Calculated properties

| crystal | symmetry | case | method | remark | thermopower S with 1e+18 carriers/cm³ at 900 K [μV K⁻¹] | thermopower S with 1e+19 carriers/cm³ at 900 K [μV K⁻¹] | thermopower S with 1e+20 carriers/cm³ at 900 K [μV K⁻¹] | thermopower S with 1e+21 carriers/cm³ at 900 K [μV K⁻¹] |
|---|---|---|---|---|---|---|---|---|
| BaGeOF4 | Pbcm | holes | HSE06 + SOC | - | 764 | 566 | 366 | 160 |
| LaMgCuP2 | P3m1 | electrons | r2SCAN + SOC | The undoped crystal's own electrons and holes change the coefficient by 10 μV/K or more up to 10¹⁸ per cm³ at 600 K and up to 10¹⁹ at 900 K, and the second set's often at heavier doping and lower temperature too. Those values hang on the gap, and on giving electrons and holes the same relaxation time. r2SCAN usually makes a gap too narrow. HSE06 gives these bands a gap of 1.03 eV | -125 | -454 | -324 | -152 |